When AgBi2Te4 in C2/m is calculated with r²SCAN+rVV10, the ΔHf is -0.15 eV/atom.
When GeV3OS4 in P-1 is calculated with r²SCAN+rVV10, the ΔHf is -1.28 eV/atom.
We ran DFT-r2SCAN on TaGe9 in Cmcm and found that its ΔHf is 0.11 eV/atom.
When Cu3GaO6 in Pc is calculated with DFT-r2SCAN, the ΔHf is -0.93 eV/atom.
When Sr2Y2O5 in P2_1/m is calculated with DFT-r2SCAN, the ΔHf is -3.44 eV/atom.
We ran DFT-r2SCAN on MnAu6Zn in Cm and found that its ΔHf is -0.17 eV/atom.
When Ca4Ga2SnN6 in C2/m is calculated with DFT-r2SCAN, the ΔHf is -0.78 eV/atom.
When Cs2LiYF6 in Fm-3m is calculated with DFT-r2SCAN, the ΔHf is -3.59 eV/atom.
We ran r²SCAN+rVV10 on IrP2O5 in C2/c and found that its ΔHf is -1.61 eV/atom.
When NdPd2Sn in Pnma (ISPIN = 1) is calculated with r²SCAN+rVV10, the ΔHf is -0.88 eV/atom.
We ran DFT-r2SCAN on LaSi2N3 in Pnma (ISPIN = 1) and found that its ΔHf is -1.36 eV/atom.
We ran r²SCAN+U on LaCo2AlO5 in P3 and found that its ΔHf is -2.52 eV/atom.
We ran DFT-r2SCAN on Co3Ni in Fm-3m and found that its ΔHf is 0.04 eV/atom.
When SrC2 in P2 is calculated with DFT-PBEsol, the ΔHf is 0.04 eV/atom. Experimentally, SrC2 (tetragonal, I4/mmm) has a formation enthalpy of -75 kJ/mol, or -0.259 eV/atom (298.15 K).
We ran r²SCAN+rVV10 on GaCl2F in P-1 and found that its ΔHf is -1.88 eV/atom.
When La2YCuO5 in P-6m2 is calculated with DFT-r2SCAN, the ΔHf is -3.19 eV/atom.
We ran DFT-r2SCAN on Ni2CuC2 in P-3m1 and found that its ΔHf is 0.06 eV/atom.
We ran DFT-r2SCAN on Fe5Si3 in P6_3/mcm and found that its ΔHf is -0.24 eV/atom. In the lab, it shows a formation enthalpy of -245 kJ/mol (298 K).
When Nb2OTe2 in P4/mmm is calculated with r²SCAN+rVV10, the ΔHf is -1.10 eV/atom.
When Nb4Si in P2_1/m is calculated with DFT-PBEsol, the ΔHf is -0.37 eV/atom.
When NiCr3O6 in Pc is calculated with r²SCAN+U, the ΔHf is -2.03 eV/atom.
We ran r²SCAN+rVV10 on BeB2C2 in Pmmn and found that its ΔHf is -0.15 eV/atom.
We ran r²SCAN+rVV10 on Zn2Sn2As3P in C2 and found that its ΔHf is -0.25 eV/atom.
When FeTiO3F in Cc is calculated with r²SCAN+U, the ΔHf is -2.69 eV/atom.
When ZrNbS3 in Cm is calculated with r²SCAN+rVV10, the ΔHf is -1.65 eV/atom.
We ran r²SCAN+rVV10 on Pt3CTe in P2_1 and found that its ΔHf is -0.05 eV/atom.
We ran DFT-r2SCAN on NbO-type WN and found that its ΔHf is -0.48 eV/atom. In the lab, WN (δ, WC-type, P-6m2) shows a formation enthalpy of -24.5 kJ/mol (298 K).
We ran DFT-r2SCAN on GaTiN2 in P3m1 and found that its ΔHf is -1.25 eV/atom.
We ran DFT-r2SCAN on RbBeSb in P-6m2 and found that its ΔHf is -0.33 eV/atom.
When Sc2NbO5 in C2/m is calculated with DFT-r2SCAN, the ΔHf is -3.39 eV/atom.
When SrNdCrRuO6 in P21 is calculated with DFT-r2SCAN, the ΔHf is -2.57 eV/atom.
When GeV2O7 in R-3c is calculated with r²SCAN+rVV10, the ΔHf is -2.29 eV/atom.